Calculated properties

MgAm2VO6 [C2/m] was studied in r2SCAN+U, where its O 2p PDOS per atom integrated over occupied states equals 4.9 and its occupied O 2p band center relative to the valence band maximum equals -4.01 eV. MnNi12Ga3 [P4/mmm] was studied in DFT (r2SCAN), where its unscreened plasma frequency equals 3.69 eV, its Fermi-surface rms average of vF equals 3.32 ×10⁵ m/s, its product of electrical resistivity ρ and carrier mean free path λ equals 13.6 ×10⁻¹⁶ Ω m², its lowest Drude plasma frequency equals 3.15 eV, its maximum Drude plasma frequency equals 3.93 eV and its electrical resistivity times electron mean free path (ρ·λ) for transport along the best axis equals 11.8 ×10⁻¹⁶ Ω m². Within r2SCAN+U shifted to the HSE06 gap, MgCoSn2V3(PO4)6 [P1] is found to have a n (λ = 589 nm, E at 10° to a) of 1.67, a refractive index (589 nm, 44° from c) of 1.63 and a refractive index (589 nm, 53° from c) of 1.90. Within r2SCAN+rVV10, In4Bi [C2/m] is found to have an elastic modulus c44 of 16.9 GPa, an elastic modulus c55 of 11.0 GPa, an elastic modulus c66 of 13.5 GPa, an elastic modulus c15 of -0.8 GPa, an elastic modulus c25 of -5.5 GPa and an elastic modulus c35 of -0.1 GPa.